DFT results

wurtsalt ZnZrN2 [P3m1] | Boltzmann equation in the hybrid HSE06 | fractional contribution of the wave-like channel to κph at room temperature (BTE, HSE06 force constants) 2.48 % | lattice thermal conductivity anisotropy ratio κ_max/κ_min at room temperature (BTE, HSE06) 1.07 | lowest principal lattice thermal conductivity (LTC) at room temperature from an HSE06 phonon BTE calculation 8.87 W m-1 K-1 | mean relative phonon linewidth at room temperature (HSE06) 3.0 % | mean phonon thermal conductivity at room temperature from Boltzmann transport with the HSE06 hybrid functional 9.27 W m-1 K-1
BaMg3TiN4 [Cm] | r²SCAN | density ρ 4.16 g/cm3 | ΔE vs. competing phases -11 meV per atom | cohesive energy (E_coh) 4.65 eV per atom
Hf2GaC [P63/mmc], temperature: 300, mass of: Ga, mass: 7.0 | Boltzmann equation in r2SCAN+rVV10, with Ga's mass set to 7 (remark: without scattering by electrons; metallic, and in good metals electrons carry most of the heat; the lattice part leaves out scattering by electrons, so may be too high) | orientation-averaged phonon thermal conductivity at room temperature from the Boltzmann transport equation using r²SCAN and a modified mass for one element 34.35 W m-1 K-1 | largest principal value of the r2SCAN BTE lattice thermal conductivity tensor at room temperature with the mass of one element artificially altered 41.87 W m-1 K-1 | minimum over directions of the lattice thermal conductivity κl at room temperature from r2SCAN Boltzmann transport with mass substitution on one element 19.29 W m-1 K-1 | κL,max/κL,min at room temperature (r²SCAN, BTE, mass of one element modified) 2.17 | mean phonon thermal conductivity of the isotopically pure crystal at room temperature from the Boltzmann transport equation in r2SCAN, with the mass of one element altered 36.20 W m-1 K-1 | lattice thermal conductivity along the a axis at room temperature from the Boltzmann transport equation in r2SCAN with the atomic mass of one element changed 41.87 W m-1 K-1
CaLaCoNbO6 [Pc] | r2SCAN+U | density ρ 5.71 g/cm3 | ΔE vs. competing phases -6 meV per atom
CaIn2F8 [C2/m], element: F, site: F1 | BSE on r2SCAN | redshift of the first fluorine K-edge peak from the conduction band onset by the Bethe-Salpeter equation 2.2 eV | F K-edge linear dichroism 2.53 Mb
sulvanite Cu3NbS4, temperature: 300, mass of: Cu, mass: 16.0 | Boltzmann equation in r2SCAN, with Cu's mass set to 16 | orientation-averaged phonon thermal conductivity at room temperature from the Boltzmann transport equation using r²SCAN and a modified mass for one element 7.98 W m-1 K-1 | largest principal value of the r2SCAN BTE lattice thermal conductivity tensor at room temperature with the mass of one element artificially altered 7.98 W m-1 K-1 | minimum over directions of the lattice thermal conductivity κl at room temperature from r2SCAN Boltzmann transport with mass substitution on one element 7.98 W m-1 K-1 | κL,max/κL,min at room temperature (r²SCAN, BTE, mass of one element modified) 1.00 | mean phonon thermal conductivity of the isotopically pure crystal at room temperature from the Boltzmann transport equation in r2SCAN, with the mass of one element altered 8.01 W m-1 K-1 | mean relative phonon linewidth at room temperature (BTE, r2SCAN, one element's mass changed) 2.55 %
ZrMo2N [P4/nmm] | r²SCAN | volume 14.0 Å³ per atom
HgZnS2 [R3m] | HSE06+D3, of the electrons alone, at long wavelengths | birefringence Δn 0.051 | index of refraction (n) 2.503
CaGeTe2 [R-3m] | HSE06 (remark: without LO-TO splitting) | top zone-centre optical mode 196 cm⁻¹
ScInSn [Cmcm] | r²SCAN | density ρ 6.45 g/cm3 | ΔE vs. competing phases 98 meV per atom | cohesive energy (E_coh) 3.62 eV per atom | N(EF) 0.46 per eV per atom
La11V4O26 [P-1] | r²SCAN | K0 94 GPa
SrCu3Ti4O12 [Im-3] | r2SCAN+U | density ρ 5.34 g/cm3 | ΔE vs. competing phases 10 meV per atom
AgCrSnSe2S2 [Imm2] | HSE06 | calculated band gap 0.83 eV
Li2SrGeO4 [I-42m] | r²SCAN | density ρ 4.22 g/cm3 | ΔE vs. competing phases 6 meV per atom | cohesive energy (E_coh) 4.96 eV per atom
Ca2PtN2 [Immm] | TASK | calculated Eg^dir − Eg (TASK) 0.82 eV
Na2GeO3 [Cmc21] | r²SCAN | K0 61 GPa